{"formula": "diamond-cubic Ge", "sg": "Fd-3m", "case": "Hg on a lattice site, at the measured lattice, charge 0, spin 1, about C3v symmetry, nucleus: Ge with 4 Ge at 2.42 to 2.45 Å, 4.1 Å from the atom with the most spin, mean of 3 alike", "xc": "r²SCAN on HSE06 geometries", "remark": "the ground state is unsure; probably depends on the cell's size; sensitive to the k-mesh", "site spin magnetisation (Voronoi-cell integration) [electrons]": 0.008}
{"formula": "hexagonal wurtzite-phase CdS, space group P6₃mc (No. 186), with I on 6.25% of the S sites (1.2×10^21 cm^-3)", "case": "ordered array of charge-neutral dopants, undoped lattice constants from r2SCAN+rVV10", "xc": "DFT-r2SCAN", "remark": "not checked against measurements", "SOC-induced change in E_F − E_CBM (undoped host, rigid-band approximation, same electron concentration) [eV]": -0.002}
{"formula": "(101) face of α-cristobalite (SiO2) bearing 4.9 single silanols (≡Si–OH) per square nanometre", "case": "reaction Zr-O-H* + TiCl4 → Zr-O-TiCl3* + HCl (next cycle's ligand exchange; following O-H* + ZrCl4 → O-ZrCl3* + HCl and then O-ZrCl3* + H2O → O-ZrCl2(OH)* + HCl and then O-ZrCl2(OH)* + H2O → O-ZrCl(OH)2* + HCl and then O-ZrCl(OH)2* + H2O → O-Zr(OH)3* + HCl; the grafted Zr is bonded to one O and one OH of the surface), computational cell spanning 1.63 nm^2", "xc": "r²SCAN+rVV10", "ΔZPE_ads (pre-reaction state) [eV]": 0.01}
{"formula": "Pr:Hf0.5Zr0.5O2 in the antipolar Pbca phase, 6.25 cation% Pr, with compensating V_O on 1.56% of O sites", "case": "fully relaxed, single Hf15Zr15Pr2O63 SQS", "xc": "DFT (LDA)", "remark": "not checked against measurements", "minimum pseudocubic lattice parameter [Å]": 4.994, "intermediate edge length of the pseudocubic cell [Å]": 5.054, "largest pseudocubic lattice parameter [Å]": 5.217}